Computed values

C40 tantalum disilicide (11-20) (film thickness 10.3 Å) was studied in r²SCAN+SOC, where its density of states within about 0.2 eV of the Fermi level equals 0.420 states/eV per atom.